Q: What does harmonic transition-state theory on RPBE//rev-vdW-DF2 give for the reaction Al(C2H5)3F* + RuF4* → Al(C2H5)2F* + Ru(C2H5)F4* on the Al/Ru-terminated RuAl(110) surface (remark: the barrier may be far too high, as the path may not begin at the reactant's lowest pose; the path's real top is probably higher; only an estimate, as no saddle converged; further bonds break past the saddle)?
A: The log10 of the backward rate constant in site⁻¹ s⁻¹ at 300 °C and unit coverages is -10.0.

Q: What does harmonic transition-state theory on RPBE//rev-vdW-DF2 give for SiH2Cl2* dissociation to SiH2Cl* and Cl* on the Ni/Si-terminated NiSi(111) surface at a preadsorbed CH2CHCH2 coverage of 1.7 nm⁻² (simulation cell of 1.16 nm² in the surface plane) (remark: the saddle is mainly another motion than the bond's breaking)?
A: The log10 of the backward rate constant in site⁻¹ s⁻¹ at 300 °C and unit coverages is -2.2.

Task: estimate the harmonic transition-state theory on optB88-vdW//rev-vdW-DF2 result for the hydrogenation of hfac* by NH3* to hfacH* and NH2* on Ir(100) (Hhfac: hexafluoroacetylacetone (enol), hfac: hexafluoroacetylacetonate) (remark: the same calculation in rev-vdW-DF2 missed its lab check on barriers).
Answer: log10 of the backward rate constant in site⁻¹ s⁻¹ at 300 °C and unit coverages 4.5

Task: estimate the harmonic transition-state theory on rev-vdW-DF2 result for the reaction Ru(PhEt)(chd)* → Ru(cyclo[CH2CHCHCHCHCH])(PhEt)* + H* on Ru(0001) (PhEt: ethylbenzene, chd: 1,3-cyclohexadiene) (remark: this method missed its lab check on barriers; an adsorbate's ring lies on the surface, and has nearly left its metal).
Answer: log10 of the backward rate constant in site⁻¹ s⁻¹ at 300 °C and unit coverages -16.9